Calculated properties

compound  symmetry  method  computed E_g [eV]
V2Co  P-3m1  PBEsol+SOC  0.00
rhombohedral CaGeSe2O8  R-3m, no. 166  HSE06  3.20